DFT results

crystal & symmetry & functional & remark & c$_{11}$ [GPa] & c$_{12}$ [GPa] & c$_{13}$ [GPa] & c$_{33}$ [GPa] & c$_{44}$ [GPa] \\
\hline
rhombohedral B$_{7}$P$_{2}$N$_{3}$Sb$_{2}$ & R3m & PET-MAD-S 1.6 (machine-learned potential) & doubtful: the cell is unstable against strain in DFT & -212.5 & 543.5 & 107.3 & 416.9 & 24.61 \\